Calculated properties

Calculations on a Mo atom occupying an Al lattice site (MoAl) in ordered Ga0.875Al0.125As (F-43m) (alloy with an ordered atomic arrangement) with r²SCAN (remark: this charge state isn't settled) yield a Bader charge of the Mo atom in charge state 0 of 0.87 e.